Computed values

We ran r²SCAN on a neutral vacancy on the Mn sublattice in Sr₂MnSi₂O₇ melilite (48-atom cell) (remark: doubtful) and found that its theoretical largest Eg near the Fermi energy is 1.719 eV.
When a BaIr₂B₂(101) slab [I4/mmm, No. 139] (11.1 Å film) is calculated with HSE06, the mean density of states in a window of roughly ±0.2 eV centred on EF is 0.324 states/eV per atom.
We ran HSE06 on a neutral Hf vacancy in Hf3Ta2Ga3 [P-31m] (48-atom cell) and found that its mean density of states in a window of roughly ±0.4 eV centred on EF is 0.463 states/eV per atom.
We ran HSE06 on a neutral vacancy on the C sublattice (site 1 of 3) in Si₃C [R3, No. 146] (48-atom cell) and found that its theoretical largest Eg near the Fermi energy is 0.526 eV and its theoretical energy separation between the highest filled and lowest empty states is 0.000 eV.